model 3 of the polar SiO₂/4H-SiC interfaces, interstitial H (charge +1; 4.5 Å into the 4H-SiC from the interface at the Si face (0001) of 4H-SiC; nearest its centre are H at 0.0 Å, C at 1.1 Å and Si at 1.8 Å) in a stack | PBEsol on HSE06 geometries (remark: atoms' shifts narrowly missed their lab check; one small model of the interface) | defect-induced initial-state C 1s CLS of a single atom at 3.1 Å from the centre of the defect: 0.49 eV | defect-induced initial-state C 1s CLS of a single atom at 3.2 Å from the centre of the defect: 0.38 eV | defect-induced initial-state Si 2p CLS of a single atom at 3.3 Å from the centre of the defect: 0.42 eV | defect-induced initial-state C 1s CLS of a single atom at 3.4 Å from the centre of the defect: 0.53 eV
isolated Mn_ad on Au(111) (biaxial tension, ε = 1.5%) | transition-state theory on r²SCAN+rVV10 (remark: not checked against measurements; only a scale, as the barrier is under 3 kT) | rate constant k_hop(25 °C) per path, easiest direction: 2.1e+11 s⁻¹ | rate constant k_hop(100 °C) per path, easiest direction: 3.5e+11 s⁻¹ | rate constant k_hop(250 °C) per path, easiest direction: 6.3e+11 s⁻¹ | rate constant k_hop(400 °C) per path, easiest direction: 8.7e+11 s⁻¹
reaction 5 TiCpCl3(g) + 63/2 SiH2I2(g) → Ti5Si3(s) + 5 CpH(g) + 21 SiHI3(g) + 15/2 SiCl2(g) + 37/2 H2(g) | r²SCAN+rVV10//rev-vdW-DF2 (remark: this method missed its lab check, putting depositions too far uphill) | reaction energy (electronic): 19.51 eV | ΔG_rxn (200 °C, each gas at 1 bar): 10.37 eV | ΔG_rxn (300 °C, each gas at 1 bar): 8.65 eV | ΔG_rxn (400 °C, each gas at 1 bar): 6.89 eV
wz-GaN:Sr,Hf with 25% Sr and 25% Hf as percentages of all cation sites, 0 GPa, one Ga₂₄Sr₁₂Hf₁₂N₄₈ quasirandom supercell, spatially uniform +P to −P switching through P6_3/mmc | r2SCAN (remark: not checked against measurements) | polarization reversal barrier: 200.2 meV per formula unit | energy difference between the reversed and initial states at fixed dopant positions: -4.9 meV per formula unit | Ps along c (ΔP/2): 99.7 μC cm⁻²